DFT results

formula	space group	system	method	remark	¹⁸¹Ta anisotropic hyperfine parameter b (A∥ = a + 2b) [MHz]
alpha-Al2O3	R-3c	interstitial Ta, charge +2, spin 1/2, about Ci symmetry, nucleus: Ta with 6 O at 2.08 to 2.11 Å and 2 Al at 2.33 Å, part of the defect and with the most spin	r2SCAN on HSE06 geometries	transition-metal guests' couplings missed their lab check; this charge is never the stable one; the orbital term is left out, and may be large; the isotropic part lacks core polarization; in a test radical the isotropic part was over 25% off the all-electron value	-53.8